Al3N2P (Imm2, orthorhombic) by DFT-r2SCAN => ΔHf -1.15 eV per atom
Ti2NbIn (Fm-3m) by DFT-PBEsol => ΔHf -0.14 eV per atom
KAsTe2 (R3m, rhombohedral) by LAK (remark: doubtful: it includes the strain energy of another functional's geometry) => ΔHf -0.35 eV per atom
Al2Mg2CaSe6 (P1, triclinic) by DFT-HSE06 => ΔHf -1.29 eV per atom
Fe2Pb2OS2F2 (I4/mmm, tetragonal) by DFT-PBEsol => ΔHf -1.13 eV per atom
Ir4As4Te3Se (R3, rhombohedral) by DFT-PBEsol => ΔHf -0.46 eV per atom
GaNi2Ca (P6_3/mmc, hexagonal) by DFT-PBEsol => ΔHf -0.38 eV per atom
alpha-NaFeO2-type HfSrN2 (R-3m, rhombohedral) by RPA@r²SCAN (remark: doubtful: it includes the strain energy of another functional's geometry) => ΔHf -1.51 eV per atom